Simulation summary

We ran PET-OMat-S (machine-learned potential) on Al5Ni2Pt2Ru (space group P4mm) (remark: without LO-TO splitting) and found that its highest Γ-point phonon frequency is 400 cm⁻¹.
When CrMo4Si3 (space group I4/mcm) is calculated with MACE-MPA-0 (machine-learned potential) (remark: without LO-TO splitting), the highest Γ-point phonon frequency is 378 cm⁻¹.
When Ca2CoZnO6 (space group C2/m) is calculated with PET-OMat-S (machine-learned potential) (remark: without LO-TO splitting), the highest Γ-point phonon frequency is 596 cm⁻¹.
We ran EAM (force field) on TaPt6Ni2 (space group C2/m) (remark: without LO-TO splitting) and found that its highest Γ-point phonon frequency is 203 cm⁻¹.
When COTe (space group R3m) (+2% uniaxial strain along [11-20], other dimensions held) is calculated with rVV10 (remark: doubtful: the differences between the cells may be largely numerical noise or rounding; without LO-TO splitting), the highest Γ-point phonon frequency is 1876 cm⁻¹.
When CaAu2SiSe4 (space group I222) is calculated with MACE-MPA-0 (machine-learned potential) (remark: without LO-TO splitting), the highest Γ-point phonon frequency is 377 cm⁻¹.
We ran DFT (PBEsol) on Sc2PtGa (space group P4/mmm) (remark: without LO-TO splitting) and found that its highest Γ-point phonon frequency is 282 cm⁻¹.
When 2H-TaLiS2 is calculated with optB88-vdW (remark: without LO-TO splitting), the highest Γ-point phonon frequency is 467 cm⁻¹.
We ran PET-OMat-S (machine-learned potential) on Be7HgS6Se2 (space group P3m1) (remark: without LO-TO splitting) and found that its highest Γ-point phonon frequency is 632 cm⁻¹.
We ran DFT (r2SCAN) on Ag5Eu4Sr (space group P4/mmm) (remark: without LO-TO splitting) and found that its highest Γ-point phonon frequency is 110 cm⁻¹.
When InB4N5 (space group I-4) is calculated with SevenNet-l3i5 (machine-learned potential) (remark: without LO-TO splitting), the highest Γ-point phonon frequency is 942 cm⁻¹.
When CuGeSbSe (space group R3m) is calculated with MACE-MPA-0 (machine-learned potential) (remark: without LO-TO splitting), the highest Γ-point phonon frequency is 241 cm⁻¹.
When Mg2In2S3Te2 (space group P-3m1) is calculated with MACE-MPA-0+D3(BJ) (machine-learned potential) (remark: without LO-TO splitting), the highest Γ-point phonon frequency is 388 cm⁻¹.
We ran rVV10 on PtTeSe4 (space group C2/m) (remark: without LO-TO splitting) and found that its highest Γ-point phonon frequency is 201 cm⁻¹.
When Hg4S2SeTe (space group I-42m) is calculated with Stillinger-Weber (force field) (remark: without LO-TO splitting), the highest Γ-point phonon frequency is 335 cm⁻¹.
We ran Stillinger-Weber (force field) on Zn3CdS3Se (space group P3m1) (remark: without LO-TO splitting) and found that its highest Γ-point phonon frequency is 456 cm⁻¹.
When SnZr4S10 (space group C2/m) is calculated with PET-OMAD-S+D3(BJ) (machine-learned potential) (remark: without LO-TO splitting), the highest Γ-point phonon frequency is 341 cm⁻¹.
When CrRuLaSi2 (space group I-4m2) is calculated with DFT (PBEsol) (remark: without LO-TO splitting), the highest Γ-point phonon frequency is 385 cm⁻¹.
We ran PET-OMat-S (machine-learned potential) on In5N3As2 (space group C2) (remark: without LO-TO splitting) and found that its highest Γ-point phonon frequency is 477 cm⁻¹.
We ran rev-vdW-DF2 on SnHfSe4 (space group P-3m1) (+1% biaxial strain in the (0001) plane) (remark: without LO-TO splitting) and found that its highest Γ-point phonon frequency is 248 cm⁻¹.
When MnCo4Pd4 (space group I4/mmm) is calculated with DFT (PBEsol) (remark: without LO-TO splitting), the highest Γ-point phonon frequency is 274 cm⁻¹.
We ran DFT (PBEsol) on PtCrMo2N (space group P4/mmm) (remark: without LO-TO splitting) and found that its highest Γ-point phonon frequency is 662 cm⁻¹.
When AlNi6Mn5 (space group Immm) is calculated with MACE-MPA-0 (machine-learned potential) (remark: without LO-TO splitting), the highest Γ-point phonon frequency is 303 cm⁻¹.
We ran PET-OMat-S (machine-learned potential) on ZnMnF4 (space group C2/c) (remark: without LO-TO splitting) and found that its highest Γ-point phonon frequency is 468 cm⁻¹.
When Cu4Pt5Co (space group P4/mmm) is calculated with DFT (PBEsol) (remark: without LO-TO splitting), the highest Γ-point phonon frequency is 258 cm⁻¹.
When VZnCu2S4 (space group I-42m) is calculated with PET-OMat-S (machine-learned potential) (remark: without LO-TO splitting), the highest Γ-point phonon frequency is 399 cm⁻¹.
We ran PET-OMat-S (machine-learned potential) on strontium nitride chloride (Sr2NCl) (space group R-3m) (remark: without LO-TO splitting) and found that its highest Γ-point phonon frequency is 365 cm⁻¹.
We ran DFT (PBEsol) on PbAuAgO2 (space group C2/c) (remark: without LO-TO splitting) and found that its highest Γ-point phonon frequency is 529 cm⁻¹.
When Ni4Ta3 (space group I4/mmm) is calculated with PET-OMat-S (machine-learned potential) (remark: without LO-TO splitting), the highest Γ-point phonon frequency is 240 cm⁻¹.
We ran DFT (PBEsol) on MgLi2SiS4 (space group I-42m) (remark: without LO-TO splitting) and found that its highest Γ-point phonon frequency is 526 cm⁻¹.
We ran MACE-MPA-0 (machine-learned potential) on NbTi4N5 (space group I4/mmm) (remark: without LO-TO splitting) and found that its highest Γ-point phonon frequency is 536 cm⁻¹.
We ran DFT (PBEsol) on Ga3AlPSb3 (space group Pmm2) (remark: without LO-TO splitting) and found that its highest Γ-point phonon frequency is 369 cm⁻¹.